DFT results

[DFT-HSE06] ZnSn₀.₁₂₅Si₀.₈₇₅P₂ [I4̄2d, #122], configurationally random alloy: energy gap Eg from the VBM to the CB valley at k ≈ (0.07, 0, 1) = 2.04 eV
[DFT-HSE06] La0.35Y0.65NbO4 [C2/c], random alloy: energy gap Eg from the VBM to the CB valley at k ≈ (0.11, 0.01, 0.38) = 5.29 eV, energy gap Eg from the VBM to the CB valley at k ≈ (0.01, 0, 0.31) = 5.39 eV, energy gap Eg from the VBM to the CB valley at k ≈ (0.8, 0, −0.34) = 5.51 eV
[DFT-HSE06] Al₀.₈₆₇B₀.₁₃₃N [P6₃mc, #186], configurationally random alloy: energy separation between the VBM and the lowest conduction band at the K point = 6.18 eV
[DFT-HSE06] Ba₃V₁.₅As₀.₅O₈ [R3̄m, #166], configurationally random alloy: energy gap Eg from the VBM to the CB valley at k ≈ (0.42, 0, 0.93) = 5.52 eV, Eg to the CB edge at Γ = 5.70 eV
[DFT-HSE06] Cu₂ZnSn₀.₈₇₅Ge₀.₁₂₅S₄ [I4̄, #82], configurationally random alloy: bandgap to the lowest conduction state at the zone-edge wave vector (0.5, 0.5, 0) = 1.75 eV
[DFT-HSE06] CuBSSe [I4̄2d, #122], configurationally random alloy: energy gap Eg from the VBM to the CB valley at k ≈ (0.23, 0, 1) = 2.70 eV, energy gap Eg from the VBM to the CB valley at k ≈ (0.63, 0, 0) = 2.83 eV
[DFT-HSE06] SnSTe (50% Te) [Pnma, #62], configurationally random alloy: energy gap Eg from the VBM to the CB valley at k ≈ (0, 0.32, 0) = 1.16 eV, energy gap Eg from the VBM to the CB valley at k ≈ (0, 0.49, 0.12) = 1.30 eV, energy gap Eg from the VBM to the CB valley at k ≈ (0, 0.3, 0.24) = 1.30 eV, energy gap Eg from the VBM to the CB valley at k ≈ (0, 0.36, 0.13) = 1.54 eV
[DFT-HSE06] SnSSe (25% Se) [Pnma, #62], configurationally random alloy: Eg to the CB edge at Γ = 1.45 eV, energy gap Eg from the VBM to the CB valley at k ≈ (0, 0.49, 0.12) = 1.48 eV